Simulation summary

hexagonal cadmium telluride in P63mc, (11-20)-oriented surface, 9.2 Å slab
functional: DFT (PBE)
electron affinity: 3.64 eV
experiment: CdTe (F-43m): electron affinity 4.28 eV (p-type)

2H-zinc selenide, (11-20)-oriented surface, 4.0 Å slab
functional: r2SCAN meta-GGA
electron affinity: 3.03 eV
experiment: ZnSe (cubic, F-43m): electron affinity 4.09 eV

niobium pentoxide in Pmmn, (010)-oriented surface, 6.4 Å slab
functional: DFT (PBEsol)
electron affinity: 3.87 eV
experiment: Nb2O5 (phase not stated): electron affinity 4.25 eV

gallium telluride in R3m, two-dimensional (2D) nanosheet, 4-layer slab
functional: SCAN
remark: doubtful
electron affinity: 4.22 eV

Ge2SSe in Pmc21, two-dimensional (2D) nanosheet, 2-layer slab
functional: HSE06@PBE
remark: doubtful
electron affinity: 3.19 eV

GaInSe2 in P63mc, two-dimensional (2D) nanosheet, 2-layer slab
functional: LDA+SOC
remark: doubtful
electron affinity: 5.10 eV

ZrHfS2Se2, two-dimensional (2D) nanosheet
functional: DFT (PBEsol)
electron affinity: 5.26 eV

MgF2, (100) film, about 9 Å thick
functional: DFT (PBEsol)
electron affinity: 3.19 eV

InAs, (110) film, about 11 Å thick
functional: r2SCAN meta-GGA
electron affinity: 4.09 eV

red zinc diphosphide, (001)-oriented surface, 9.2 Å slab
functional: DFT (PBEsol)
electron affinity: 3.68 eV

Al5PAs3Sb in R3m, (11-20)-oriented surface, 8.1 Å slab
functional: HSE06 hybrid DFT
electron affinity: 3.98 eV

hafnium germanate in Cmmm, (100)-oriented surface, 12.9 Å slab
functional: DFT-LDA
electron affinity: 6.91 eV

SnPtS4, sheet
functional: HSE06 hybrid DFT
electron affinity: 4.61 eV

ZnMg5O6 in Cmmm, (010)-oriented surface, 19.0 Å slab
functional: HSE06 hybrid DFT
electron affinity: 1.54 eV

GaInPAs in Pm, (010)-oriented surface, 6.1 Å slab
functional: DFT (PBEsol)
electron affinity: 4.63 eV

Sb2SeTe2, two-dimensional (2D) nanosheet
functional: PBE+D3(BJ)
remark: doubtful
electron affinity: 4.13 eV

TiGeO4 in Cmmm, (010)-oriented surface, 12.9 Å slab
functional: LDA+U
electron affinity: 6.33 eV

norsethite MgBaC2O6 in R-3m, (11-20)-oriented surface, 7.5 Å slab
functional: r2SCAN meta-GGA
electron affinity: 2.31 eV

SnZrS4, two-dimensional (2D) nanosheet
functional: revPBE
electron affinity: 6.11 eV

rutile-type zirconia, (001)-oriented surface, 8.2 Å slab
functional: DFT (PBEsol)
electron affinity: 2.25 eV
experiment: ZrO2 (phase not stated): electron affinity 2.4 eV

K2GeF6 in P-3m1, (10-10) surface, 9.7 Å film
functional: DFT (PBEsol)
electron affinity: 1.37 eV

Zn2CdSeTe2 in P3m1, (11-20)-oriented surface, 6.4 Å slab
functional: HSE06 hybrid DFT
electron affinity: 3.42 eV

monoclinic lithium zirconate in C2/c, (010)-oriented surface, 13.6 Å slab
functional: DFT (PBE)
electron affinity: 2.48 eV

I-Cu2WS4 in I-42m, sheet, 2 layers
functional: DFT (PBE)
electron affinity: 4.18 eV